Calculations on Sr4Pd3PtAs4 (C2) with MACE-MPA-0 (machine-learned potential) yield a polycrystalline shear wave velocity of 1.994 km/s and a Debye temperature from elastic constants of 230.3 K.
With GGA-PBEsol, we obtain for Zn2Cd2SeS3 (P1) a polycrystalline shear wave velocity of 2.115 km/s and a Debye temperature from elastic constants of 253.0 K.
Calculations on TiZrNi2O6 (R3) with PET-OMat-S (machine-learned potential) yield a polycrystalline shear wave velocity of 3.793 km/s and a Debye temperature from elastic constants of 566.8 K.
With GGA-PBEsol, we obtain for TaCoNi (Imma) a polycrystalline shear wave velocity of 3.075 km/s and a Debye temperature from elastic constants of 442.2 K.